Computed values

| crystal | case | functional | remark | quadrupole coupling C_Q of ¹⁷O [MHz] |
|---|---|---|---|---|
| amorphous InGaZnO4 of low density (5.24 g/cm³) | O atom (bonded to 2 In and 1 Zn at 1.93 to 2.15 Å), defect-free, quenched sample 3 | LAK on r2SCAN geometries | such values missed their lab check; a learned potential made the glass | 4.24 |